## BaSrCuGe, (11-20) film, about 9 Å thick (on the ordered crystal's own axes), with Li for the outermost Ba
SOGGA results
vacuum work function: 3.05 eV

## Al1 Cr1 In2 O6 (space group R3)
HISS results
calculated widest band gap in the vicinity of the Fermi level: 4.916 eV
calculated energy gap between occupied and unoccupied states: 4.916 eV
max. atomic spin moment ms: 2.610 μ_B